Relaxed structures from a DFT study of Au on Ga's site at the Ga core of the Frank partial of vacancy type in GaAs (F-43m)

They can include metastable forms and reference structures, such as a clean host or a free molecule. Learned potentials proposed many of the starting structures, and made any amorphous part.

The defect in the dipole's cell (As308AuGa307), relaxed in r2SCAN:
616
Lattice="21.3215 -21.2769 -1.8854 20.0624 21.2769 1.9412 0 0 16.0337" pbc="T T T"
As 23.967 -11.88 0.05
Ga 26.288 -11.048 0.028
As 26.292 -8.59 0.033
Ga 28.538 -7.615 0.003
As 33.068 -7.461 0.03
Ga 7.866 -6.628 0.044
As 28.51 -5.204 0.016
As 7.918 -4.16 0.032
Ga 30.549 -3.868 0.034
As 35.272 -3.737 0.048
Ga 10.283 -3.607 -0.031
Ga 3.35 -2.951 0.03
Ga 29.512 -1.693 0.013
As 3.49 -0.467 0.042
As 37.687 -0.356 0.046
As 19.095 -18.344 0.09
Ga 21.485 -17.582 0.093
As 21.577 -15.12 0.072
Ga 23.936 -14.342 0.059
Ga 16.937 -14.104 0.077
As 16.996 -11.639 0.071
Ga 19.343 -10.955 0.065
Ga 12.428 -10.396 0.077
As 19.377 -8.505 0.064
As 12.448 -7.94 0.089
Ga 21.7 -7.766 0.055
Ga 14.817 -7.386 0.06
Ga 35.27 -6.265 0.05
As 21.71 -5.323 0.058
As 14.856 -4.954 0.061
Ga 24.012 -4.57 0.051
Ga 17.203 -4.326 0.067
Ga 37.629 -2.853 0.054
As 24.1 -2.142 0.05
As 17.263 -1.907 0.089
Ga 19.581 -1.174 0.067
Ga 26.353 -1.247 0.073
Ga 12.714 -0.591 0.094
Ga 14.982 2.116 0.213
As 26.377 1.107 0.274
As 12.625 1.74 0.864
Ga 9.474 7.563 1.786
As 7.359 6.18 1.938
As 14.099 7.651 1.922
As 9.534 10.021 1.874
As 16.31 11.023 1.948
Ga 11.686 11.327 1.911
Ga 27.458 -14.296 2.034
As 27.473 -11.795 2.039
Ga 29.687 -10.63 2.012
As 29.759 -8.167 2.027
Ga 25.153 -7.783 2.044
Ga 31.89 -6.79 2.037
As 25.158 -5.336 2.05
Ga 27.421 -4.418 2.041
As 31.881 -4.279 2.037
As 4.503 -3.825 2.033
Ga 6.894 -3.159 2.034
Ga 34.042 -2.938 2.043
As 7.171 -0.646 2.023
As 34.023 -0.304 2.028
Ga 4.808 0.32 2.021
Ga 38.934 0.454 2.049
Ga 31.817 1.005 2.01
Ga 18.569 2.092 2.04
As 4.968 2.82 2.01
As 32.138 3.481 2.017
Ga 7.378 3.606 2.018
Ga 34.527 4.03 2.02
As 25.29 4.393 2.029
As 18.561 4.521 2.036
Ga 27.636 4.939 2.018
Ga 20.852 5.295 2.011
As 34.642 6.517 2.013
As 27.718 7.375 2.004
As 20.856 7.739 1.987
Ga 30.095 7.874 2.008
Ga 23.165 8.494 1.992
Ga 16.344 8.581 1.959
As 30.122 10.332 1.999
As 23.187 10.937 1.983
Ga 25.525 11.623 1.992
Ga 18.615 11.865 1.962
As 25.562 14.068 1.98
As 18.636 14.322 1.954
Ga 20.974 15.11 1.965
As 21.04 17.569 1.958
As 22.673 -18.407 2.102
Ga 17.925 -17.493 2.092
As 25.115 -15.151 2.067
As 18.054 -15.014 2.08
Ga 20.417 -14.282 2.077
As 20.475 -11.819 2.068
As 13.543 -11.332 2.071
Ga 22.812 -11.054 2.057
Ga 15.896 -10.716 2.074
As 22.841 -8.597 2.056
As 15.922 -8.265 2.075
As 8.96 -7.556 2.055
Ga 18.27 -7.625 2.068
Ga 11.31 -6.955 2.064
As 18.298 -5.189 2.073
As 11.329 -4.471 2.07
Ga 20.612 -4.459 2.063
Ga 13.739 -4.11 2.067
As 20.695 -2.023 2.066
As 27.75 -1.995 2.059
As 13.718 -1.715 2.074
Ga 23.002 -1.259 2.054
Ga 16.097 -1.074 2.079
As 22.975 1.171 2.073
As 16.293 1.316 2.08
Ga 14.006 5.257 2.123
Ga 25.243 2.001 2.168
As 11.581 4.742 2.534
As 12.767 1.5 3.381
As 10.854 6.877 3.66
Ga 12.903 8.271 3.905
As 12.894 10.704 3.921
As 15.147 14.246 3.941
As 17.497 17.598 3.946
As 19.955 20.879 3.947
Ga 26.275 -11.052 4.046
As 26.286 -8.595 4.049
As 12.447 -7.932 4.045
Ga 28.52 -7.604 4.032
As 33.076 -7.478 4.036
As 28.514 -5.208 4.048
As 35.274 -3.738 4.044
Ga 3.349 -2.953 4.028
Ga 29.54 -1.715 4.028
Ga 26.371 -1.242 4.045
As 3.493 -0.47 4
As 37.686 -0.354 4.048
Ga 1.15 0.398 3.996
As 30.519 0.491 4.038
Ga 35.332 0.516 4.029
Ga 15.066 2.112 4.018
As 8.564 2.615 4.045
As 35.602 3.046 4.03
Ga 3.745 3.649 3.996
As 28.729 4.124 4.038
As 21.919 4.456 4.039
Ga 31.113 4.487 4.038
Ga 17.448 5.344 4.039
As 31.204 6.944 4.017
Ga 33.568 7.484 4.02
As 24.267 7.643 4.005
As 17.446 7.777 3.983
Ga 26.608 8.288 3.989
Ga 19.742 8.584 3.992
As 26.64 10.722 3.987
As 19.75 11.034 3.973
Ga 29.014 11.26 4
Ga 15.133 11.767 3.951
Ga 22.073 11.808 3.982
As 22.117 14.264 3.972
Ga 24.471 14.98 3.984
Ga 17.464 15.128 3.955
Ga 19.865 18.402 3.956
As 19.094 -18.345 4.101
Ga 21.484 -17.586 4.106
As 21.574 -15.123 4.085
Ga 23.932 -14.348 4.075
Ga 16.937 -14.108 4.082
As 23.959 -11.885 4.064
As 16.997 -11.642 4.075
Ga 19.344 -10.954 4.072
Ga 12.433 -10.387 4.06
As 19.38 -8.504 4.07
Ga 21.703 -7.763 4.06
Ga 14.812 -7.368 4.085
Ga 7.858 -6.627 4.059
Ga 35.273 -6.268 4.055
As 21.715 -5.318 4.063
As 14.841 -4.932 4.095
Ga 24.017 -4.557 4.051
Ga 17.191 -4.326 4.077
As 7.902 -4.154 4.063
Ga 30.563 -3.888 4.051
Ga 37.63 -2.852 4.06
As 24.108 -2.122 4.058
As 17.251 -1.908 4.067
Ga 19.564 -1.169 4.058
Ga 12.718 -0.783 4.134
Ga 8.249 0.116 4.147
As 26.403 1.139 4.091
As 19.554 1.261 4.096
Ga 21.843 2.022 4.063
As 15.185 4.504 4.084
Ga 24.219 5.217 4.05
Ga 10.271 -3.633 4.177
Ga 11.045 3.09 4.25
As 10.358 -1.214 4.815
Ga 28.618 1.838 4.802
Ga 9.561 7.319 5.784
As 9.6 9.866 5.828
As 7.348 6.141 5.899
As 14 7.517 5.939
Ga 11.687 11.302 5.922
Ga 27.493 -14.32 6.047
As 27.489 -11.817 6.036
Ga 29.72 -10.687 5.957
As 29.783 -8.213 6.003
Ga 31.899 -6.801 6.037
Ga 27.414 -4.396 6.046
As 31.902 -4.292 6.045
As 4.467 -3.84 6.041
As 27.745 -1.967 6.045
As 34.112 -0.341 6.048
Ga 4.661 0.34 6.03
Ga 31.925 0.874 6.039
Ga 25.211 1.911 6.039
As 4.952 2.821 5.998
As 32.142 3.415 6.029
Ga 7.379 3.597 6.016
Ga 34.514 4.022 6.034
As 25.337 4.344 6.028
Ga 27.664 5.065 6.024
Ga 20.813 5.298 6.042
As 34.641 6.511 6.026
As 27.705 7.464 6.012
As 20.859 7.74 5.998
Ga 30.1 7.89 6.015
Ga 16.257 8.509 5.981
Ga 23.165 8.502 6.003
As 30.129 10.344 6.007
As 23.185 10.94 5.989
As 16.284 10.974 5.962
Ga 25.531 11.597 5.996
Ga 18.593 11.84 5.975
As 25.561 14.05 5.99
As 18.624 14.305 5.963
Ga 20.965 15.102 5.972
As 21.037 17.565 5.962
As 22.685 -18.407 6.114
Ga 17.923 -17.492 6.103
As 25.133 -15.154 6.075
As 18.051 -15.012 6.09
Ga 20.413 -14.281 6.086
As 20.473 -11.818 6.077
As 13.533 -11.312 6.077
Ga 22.809 -11.05 6.067
Ga 15.894 -10.729 6.079
As 22.84 -8.593 6.064
As 15.923 -8.284 6.076
Ga 25.15 -7.775 6.052
As 8.972 -7.564 6.061
Ga 18.268 -7.63 6.075
Ga 11.357 -7.085 6.077
As 25.155 -5.325 6.054
As 18.293 -5.195 6.077
As 11.412 -4.657 6.084
Ga 20.607 -4.465 6.066
Ga 13.748 -4.008 6.101
Ga 6.836 -3.16 6.064
Ga 34.07 -2.959 6.054
As 20.665 -2.031 6.068
As 13.861 -1.565 6.144
Ga 22.975 -1.264 6.056
Ga 16.211 -1.034 6.089
As 6.923 -0.631 6.083
Ga 38.937 0.452 6.059
As 22.937 1.164 6.051
As 16.059 1.368 6.134
Ga 18.383 2.112 6.081
As 18.515 4.536 6.07
Ga 13.913 5.067 6.075
As 12.123 3.423 6.388
As 10.389 -1.176 7.343
Ga 28.619 1.84 7.27
As 10.707 6.857 7.842
Ga 12.835 8.194 7.935
As 12.875 10.657 7.935
Ga 26.288 -11.053 8.044
As 26.295 -8.597 8.047
Ga 28.545 -7.636 8.019
As 28.528 -5.231 8.028
As 7.918 -4.159 8.048
Ga 30.565 -3.891 8.04
Ga 10.282 -3.606 7.985
Ga 3.349 -2.951 8.047
Ga 29.541 -1.717 8.042
Ga 26.368 -1.236 8.038
Ga 8.334 0.211 7.963
Ga 1.148 0.399 8.034
As 30.518 0.491 8.038
As 26.404 1.144 7.988
Ga 21.847 2.02 8.044
As 8.589 2.822 8.045
As 35.602 3.044 8.04
Ga 3.766 3.649 8.004
As 28.728 4.131 8.016
As 21.927 4.453 8.038
Ga 31.114 4.488 8.017
Ga 24.224 5.215 8.007
As 31.204 6.946 8.018
Ga 33.564 7.499 8.023
As 24.265 7.642 8.008
As 17.455 7.778 7.985
Ga 26.606 8.285 8.031
Ga 19.748 8.582 7.997
As 26.636 10.718 8.011
As 19.751 11.032 7.982
Ga 29.008 11.257 8.009
Ga 15.111 11.752 7.957
Ga 22.071 11.804 7.991
As 15.138 14.241 7.951
As 22.108 14.258 7.98
Ga 24.457 14.969 7.986
Ga 17.459 15.127 7.963
As 17.496 17.6 7.955
Ga 19.869 18.404 7.965
As 19.976 20.882 7.956
As 19.095 -18.344 8.108
Ga 21.485 -17.582 8.11
As 21.576 -15.12 8.089
Ga 23.935 -14.344 8.076
Ga 16.938 -14.103 8.094
As 23.967 -11.882 8.066
As 16.997 -11.638 8.087
Ga 19.343 -10.953 8.081
Ga 12.427 -10.397 8.094
As 19.379 -8.503 8.079
As 12.446 -7.942 8.106
Ga 21.701 -7.761 8.069
As 33.07 -7.465 8.053
Ga 14.815 -7.388 8.076
Ga 7.866 -6.628 8.059
Ga 35.271 -6.266 8.069
As 21.712 -5.316 8.069
As 14.85 -4.957 8.078
Ga 24.013 -4.555 8.056
Ga 17.196 -4.329 8.084
As 35.274 -3.737 8.07
Ga 37.63 -2.853 8.074
As 24.107 -2.12 8.052
As 17.252 -1.911 8.106
Ga 19.565 -1.175 8.085
Ga 12.713 -0.589 8.114
As 3.488 -0.467 8.058
As 37.687 -0.356 8.07
Ga 35.332 0.514 8.067
As 19.561 1.256 8.051
As 15.129 4.52 8.122
Ga 17.405 5.347 8.086
Ga 14.987 2.118 8.247
Ga 10.74 4.352 8.158
As 12.63 1.74 8.899
Ga 9.475 7.559 9.805
Ga 25.244 2 9.914
As 14.098 7.651 9.941
As 9.534 10.017 9.895
Ga 11.687 11.324 9.931
Ga 29.686 -10.631 10.033
Ga 27.422 -4.419 10.027
As 4.503 -3.826 10.049
As 27.75 -1.995 10.016
As 7.171 -0.647 10.04
Ga 4.808 0.32 10.037
As 22.976 1.171 10.034
As 4.968 2.819 10.027
As 32.138 3.481 10.041
Ga 7.378 3.605 10.034
Ga 34.527 4.03 10.043
As 25.29 4.393 10.032
Ga 27.636 4.939 10.037
As 7.359 6.178 9.956
As 34.642 6.518 10.029
As 27.718 7.375 10.021
As 20.857 7.739 10.014
Ga 30.095 7.874 10.023
Ga 23.165 8.495 10.016
Ga 16.343 8.581 9.982
As 30.122 10.331 10.015
As 23.187 10.938 9.997
As 16.309 11.024 9.967
Ga 25.525 11.623 10.001
Ga 18.614 11.866 9.982
As 25.562 14.069 9.992
As 18.634 14.323 9.972
Ga 20.973 15.11 9.983
As 21.039 17.57 9.975
As 22.674 -18.407 10.119
Ga 17.927 -17.493 10.111
As 25.115 -15.151 10.083
As 18.054 -15.014 10.098
Ga 20.416 -14.282 10.094
Ga 27.458 -14.296 10.051
As 20.475 -11.819 10.084
As 27.473 -11.795 10.057
As 13.542 -11.333 10.087
Ga 22.812 -11.053 10.072
Ga 15.895 -10.717 10.09
As 22.841 -8.597 10.069
As 15.922 -8.266 10.091
As 29.759 -8.167 10.051
Ga 25.153 -7.783 10.052
As 8.963 -7.551 10.071
Ga 18.27 -7.626 10.084
Ga 11.313 -6.95 10.08
Ga 31.889 -6.79 10.058
As 25.159 -5.336 10.051
As 18.298 -5.189 10.087
As 11.331 -4.467 10.087
Ga 20.612 -4.46 10.075
As 31.88 -4.279 10.058
Ga 13.741 -4.108 10.084
Ga 6.894 -3.159 10.05
Ga 34.041 -2.938 10.067
As 20.696 -2.023 10.076
As 13.721 -1.714 10.094
Ga 23.003 -1.259 10.059
Ga 16.099 -1.072 10.101
As 34.023 -0.304 10.069
Ga 38.934 0.453 10.07
Ga 31.818 1.005 10.065
As 16.296 1.318 10.126
Ga 18.573 2.093 10.104
As 18.562 4.522 10.069
Ga 14.006 5.258 10.147
Ga 20.853 5.296 10.058
As 11.581 4.74 10.551
As 12.769 1.501 11.413
As 10.854 6.875 11.68
As 26.378 1.101 11.804
Ga 12.901 8.273 11.923
As 12.893 10.705 11.942
Ga 28.513 -7.583 12.048
Ga 3.35 -2.954 12.045
Ga 26.356 -1.252 12.01
As 3.495 -0.471 12.017
Ga 1.153 0.398 12.013
As 35.604 3.046 12.049
Ga 3.746 3.649 12.012
As 31.199 6.941 12.033
Ga 33.565 7.481 12.035
As 24.278 7.638 12.015
As 17.448 7.779 12.005
Ga 26.608 8.309 11.999
Ga 19.745 8.584 12.018
As 26.643 10.739 11.998
As 19.752 11.035 11.992
Ga 29.019 11.267 12.016
Ga 15.132 11.768 11.97
Ga 22.076 11.805 12
As 15.146 14.247 11.961
As 22.118 14.262 11.989
Ga 24.472 14.979 11.999
Ga 17.464 15.129 11.974
As 17.497 17.599 11.966
Ga 19.865 18.402 11.975
As 19.955 20.878 11.966
As 19.097 -18.345 12.118
Ga 21.486 -17.585 12.123
As 21.575 -15.122 12.101
Ga 23.933 -14.346 12.091
Ga 16.936 -14.107 12.099
As 23.959 -11.882 12.08
As 16.996 -11.643 12.092
Ga 19.343 -10.956 12.089
Ga 26.275 -11.047 12.062
Ga 12.446 -10.371 12.076
As 26.284 -8.588 12.063
As 19.379 -8.506 12.086
As 12.457 -7.918 12.061
Ga 21.702 -7.768 12.075
As 33.073 -7.473 12.059
Ga 14.821 -7.36 12.101
Ga 7.859 -6.624 12.076
Ga 35.271 -6.266 12.074
As 21.713 -5.325 12.074
As 28.496 -5.182 12.06
As 14.85 -4.923 12.111
Ga 24.017 -4.572 12.056
Ga 17.203 -4.321 12.094
As 7.903 -4.152 12.08
Ga 30.548 -3.866 12.058
As 35.271 -3.737 12.067
Ga 37.629 -2.851 12.08
As 24.102 -2.144 12.06
As 17.266 -1.901 12.085
Ga 29.511 -1.691 12.055
Ga 19.582 -1.167 12.076
As 37.686 -0.354 12.072
As 30.438 0.538 12.09
Ga 35.33 0.514 12.056
As 19.649 1.263 12.134
Ga 21.983 2.009 12.104
Ga 15.068 2.112 12.053
As 8.561 2.615 12.062
As 28.707 4.17 12.087
As 21.964 4.446 12.065
As 15.186 4.505 12.107
Ga 31.104 4.478 12.057
Ga 24.272 5.203 12.102
Ga 17.449 5.345 12.067
Ga 10.273 -3.632 12.193
Ga 12.72 -0.785 12.153
Ga 8.249 0.115 12.164
Ga 11.04 3.09 12.268
As 10.36 -1.214 12.833
Ga 28.447 1.873 12.767
Ga 9.56 7.321 13.803
As 9.599 9.869 13.849
As 7.348 6.143 13.917
Ga 11.686 11.306 13.942
Ga 29.716 -10.675 13.974
As 29.774 -8.196 14.02
Ga 4.662 0.34 14.047
As 4.951 2.821 14.016
As 32.143 3.422 14.046
Ga 7.378 3.598 14.034
As 25.391 4.311 14.044
Ga 27.632 5.17 14.042
As 34.639 6.512 14.043
As 14 7.52 13.956
As 27.729 7.546 14.028
As 20.872 7.73 14.015
Ga 30.122 7.918 14.032
Ga 16.256 8.513 13.997
Ga 23.18 8.492 14.019
As 30.145 10.367 14.024
As 23.19 10.934 14.006
As 16.285 10.977 13.979
Ga 25.532 11.601 14.013
Ga 18.594 11.843 13.992
As 25.562 14.053 14.007
As 18.626 14.307 13.98
Ga 20.967 15.101 13.989
As 21.039 17.563 13.979
As 22.686 -18.406 14.131
Ga 17.924 -17.491 14.118
As 25.133 -15.151 14.092
As 18.051 -15.012 14.106
Ga 20.413 -14.28 14.103
Ga 27.492 -14.316 14.064
As 20.473 -11.818 14.094
As 27.488 -11.811 14.053
As 13.532 -11.313 14.094
Ga 22.808 -11.049 14.084
Ga 15.894 -10.731 14.097
As 22.838 -8.593 14.081
As 15.924 -8.285 14.094
Ga 25.148 -7.773 14.069
As 8.977 -7.557 14.078
Ga 18.269 -7.633 14.092
Ga 11.362 -7.079 14.094
Ga 31.888 -6.787 14.054
As 25.148 -5.324 14.071
As 18.296 -5.198 14.094
As 11.417 -4.652 14.101
Ga 20.613 -4.476 14.083
Ga 27.395 -4.369 14.063
As 31.879 -4.273 14.062
Ga 13.755 -4.005 14.118
As 4.468 -3.841 14.058
Ga 6.836 -3.16 14.081
Ga 34.055 -2.956 14.071
As 20.668 -2.043 14.086
As 27.702 -1.929 14.062
Ga 22.989 -1.301 14.073
Ga 16.222 -1.033 14.105
As 6.924 -0.632 14.101
As 34.079 -0.334 14.065
Ga 38.943 0.452 14.076
Ga 31.885 0.895 14.056
As 23.151 1.103 14.069
Au 25.579 1.74 14.055
Ga 18.434 2.106 14.098
Ga 34.519 4.026 14.051
As 18.533 4.533 14.087
Ga 13.909 5.072 14.092
Ga 20.837 5.283 14.059
As 13.87 -1.561 14.16
As 16.096 1.369 14.153
As 12.117 3.43 14.404
Ga 28.446 1.875 15.336
As 10.39 -1.178 15.359
As 10.707 6.858 15.859
Ga 8.335 0.211 15.98
As 30.436 0.539 16.019
As 19.652 1.257 16.049
Ga 21.983 2.005 16.036
Ga 3.766 3.65 16.021
As 28.706 4.176 16.001
As 21.97 4.443 16.046
Ga 31.105 4.479 16.031
Ga 24.275 5.199 15.989
As 31.199 6.943 16.035
Ga 33.561 7.496 16.042
As 24.276 7.635 16.031
As 17.457 7.778 15.997
Ga 12.834 8.196 15.952
Ga 19.752 8.581 16.005
As 12.876 10.658 15.951
As 26.639 10.735 16.033
As 19.753 11.031 15.996
Ga 29.013 11.265 16.027
Ga 15.111 11.754 15.973
Ga 22.075 11.801 16.006
As 15.14 14.241 15.968
As 22.11 14.255 15.997
Ga 24.459 14.968 16.004
Ga 17.46 15.127 15.98
As 17.498 17.599 15.972
Ga 19.871 18.404 15.981
As 19.981 20.882 15.973
Ga 1.151 0.399 16.051
Ga 35.331 0.512 16.075
As 8.588 2.822 16.062
As 35.604 3.043 16.054
As 15.129 4.52 16.132
Ga 17.405 5.347 16.092
Ga 26.606 8.306 16.054
Ga 10.736 4.354 16.176
